First-principles data

Within r²SCAN, lithium ozonide (LiO3) [Fdd2, orthorhombic] is found to have a net magnetic moment of 0.25 μB per atom. Ca4Ru8B7 [Pm, monoclinic] was studied in r²SCAN, where its net magnetic moment equals 0.00 μB per atom. Cu2(OH)Cl3 [P-1, triclinic] was studied in r²SCAN+rVV10, where its net magnetic moment equals 0.00 μB per atom. PdTeS [P3m1, trigonal] was studied in r²SCAN+rVV10, where its net magnetic moment equals 0.00 μB per atom. Li2La2Ge3 [Cmcm] was studied in r²SCAN, where its net magnetic moment equals 0.00 μB per atom. Within r²SCAN, VFe [Cmmm] is found to have a net magnetic moment of 0.71 μB per atom. Measurements on VFe (CuZn type, Pm-3m) find a saturation moment per atom of 0.49 μB (0 K, ordered state). Fe4OS3 [P4mm, tetragonal] was studied in r²SCAN+rVV10, where its net magnetic moment equals 0.00 μB per atom. LiCuZnTe2 [P-4m2, tetragonal] was studied in HSEsol, where its net magnetic moment equals 0.00 μB per atom. Ir2PbB2 [Fddd, orthorhombic] was studied in PBE, where its net magnetic moment equals 0.00 μB per atom. Cs2SnAs2 [Ibam] was studied in HSEsol, where its net magnetic moment equals 0.00 μB per atom. EuTaW4B4 [P4/m] was studied in r²SCAN, where its net magnetic moment equals 0.00 μB per atom. Within PBE, orthorhombic Ti3Sn is found to have a net magnetic moment of 0.00 μB per atom. Within r²SCAN+rVV10, NaYZn2Se4 [R-3m] is found to have a net magnetic moment of 0.00 μB per atom. Within r²SCAN+rVV10, Li5CaEuBi3 [I4mm, tetragonal] is found to have a net magnetic moment of 0.00 μB per atom. MgCoMnF6 [Cmm2, orthorhombic] was studied in r²SCAN+U, where its net magnetic moment equals 0.00 μB per atom. Within r²SCAN+U, BiUO4 [R-3m, rhombohedral] is found to have a net magnetic moment of 0.17 μB per atom. Within r²SCAN+rVV10, TlCrCl3 [Pnma] is found to have a net magnetic moment of 0.00 μB per atom. Within r²SCAN+U, Li3CoFeO5 [P2_1, monoclinic] is found to have a net magnetic moment of 0.00 μB per atom. o-silicon diphosphide [Pnma, orthorhombic] was studied in r²SCAN+rVV10, where its net magnetic moment equals 0.00 μB per atom. lutetium sesquiselenide (Lu2Se3) [Pnma, orthorhombic] was studied in r²SCAN, where its net magnetic moment equals 0.00 μB per atom. Within r²SCAN, MnPdF5 [P-1] is found to have a net magnetic moment of 0.29 μB per atom. Within PBE, WRh3 [P6_3/mmc, hexagonal] is found to have a net magnetic moment of 0.00 μB per atom. Ba2ThO4 [I4/mmm, tetragonal] was studied in r²SCAN, where its net magnetic moment equals 0.00 μB per atom. Within r²SCAN, FeIrO4 [Cmmm] is found to have a net magnetic moment of 0.52 μB per atom.